Crystal, Symmetry, System, Theory, Computed smallest direct gap [eV], measured
Ruddlesden-Popper Ba2ZrO4, I4/mmm, -3% uniaxial strain along [110], RPBE, 3.295, -
wurtzite InN, P63mc, -, B3LYP, 0.973, "band gap 0.7 eV (300 K, direct)"
Mg3ZnO4, Pm-3m, +1.6% biaxial strain in the (001) plane, HSE06@PBE, 4.663, -
Al4PAs3, Pc, -, DFT (PBEsol), 1.304, -
WMoSe3Te, "P3m1, no. 156", "-3.6% biaxial strain in the (0001) plane, other dimensions held", DFT (r2SCAN), 1.257, -
KLaScTaO6, P4mm, -, hybrid DFT (HSE06), 3.442, -
Sn2HfTiO6, "Fm-3m, no. 225", -, hybrid DFT (HSE06), 2.713, -
wurtzite AlSb, -, +1.6% biaxial strain in the (0001) plane, HSE06@PBE, 1.308, unstrained AlSb (phase not stated): smallest direct gap 2.38 eV (25 K)
Zn2ClBr3, -, nanosheet, DFT (PBEsol), 3.839, -
ScGaAl2N4, P-42m, -, GW (G0W0 from PBE), 4.602, -
beta-SiC, -, at 2.5 GPa, GW (G0W0 from PBE), 5.615, "SiC (cubic, F-43m) at ambient pressure: smallest direct gap 6.0 eV (300 K)"
CaHBr, -, nanosheet, PBE+SOC, 4.210, -